Simulation summary

DFT-PBEsol run on ordered Sn0.5Si1.5GeC [Cm, monoclinic] finished: distance from carbon to the closest atom in its first coordination shell = 1.872 Å, distance from carbon to the furthest atom in its first coordination sphere = 2.224 Å
MACE-MPA-0 (machine-learned potential) run on ScSbO3 [R3m, rhombohedral] finished: bulk elastic modulus = 84 GPa